{"formula": "Ga2PAs", "sg": "Pmn21", "xc": "DFT-PBEsol", "heat of formation [eV atom⁻¹]": -0.36}
{"formula": "W3ReSe2Te6", "sg": "Pm", "xc": "DFT-r2SCAN", "remark": "doubtful: it includes the strain energy of another functional's geometry", "heat of formation [eV atom⁻¹]": -0.17}
{"formula": "TiNb2HfSi8", "sg": "Cm", "xc": "r2SCAN+rVV10", "remark": "doubtful: it includes the strain energy of another functional's geometry", "heat of formation [eV atom⁻¹]": -0.48}
{"formula": "ZnSiSb2", "sg": "R3m", "xc": "PET-OMAD-S (machine-learned potential)", "heat of formation [eV atom⁻¹]": 0.11}
{"formula": "Al4Te2SeS", "sg": "P3m1", "xc": "PBE+D3", "remark": "doubtful: it includes the strain energy of another functional's geometry", "heat of formation [eV atom⁻¹]": -0.53}
{"formula": "Ta2LiKO6", "sg": "R3m", "xc": "DFT (LDA)", "remark": "doubtful: it includes the strain energy of another functional's geometry", "heat of formation [eV atom⁻¹]": -2.54}
{"formula": "Si6C5Ge", "sg": "P3m1", "xc": "DFT-r2SCAN", "remark": "doubtful: it includes the strain energy of another functional's geometry", "heat of formation [eV atom⁻¹]": -0.09}
{"formula": "Sc2GaN3", "sg": "Immm", "xc": "DFT-PBEsol", "remark": "doubtful: it includes the strain energy of another functional's geometry", "heat of formation [eV atom⁻¹]": -1.40}